At the HSE06-D3(BJ)//r2SCAN+rVV10 level, the reaction O-H* + HfCl4 → O-HfCl3* + HCl at a full inhibitor layer of pivalic acid (bound by tBuCOOH + OH* → C5H9O2* + H2O; 3.3 per nm²) on a-HfO2 slab with 6.7 surface OH per nm² (1.19 nm² surface unit cell) (remark: not checked against measurements; one patch of a glass that a learned potential made; the inhibitors move aside, over an unknown barrier) shows a reaction energy to the adsorbed products, relative to the separated reactants of -1.34 eV and an overall reaction energy, separated reactants to separated products of -0.52 eV.